Crystal	Symmetry	Case	Theory	Result
LuWO4Cl	P4/nmm	F on O's site	the study of a defect in HSE06 (on r2SCAN's structures)	dopant donor level below the CBM (HSE06) 1.42 eV; defect acceptor ionization energy E$_A$ − E$_V$ calculated with HSE06 5.24 eV; distance of the deepest charge transition level from the closer band edge, calculated with HSE06 1.42 eV
Li2WO4	Fd-3m	Mg on Li's site	the study of a defect in HSE06 (on r2SCAN's structures)	dopant donor level below the CBM (HSE06) 0.81 eV; distance of the deepest charge transition level from the closer band edge, calculated with HSE06 0.81 eV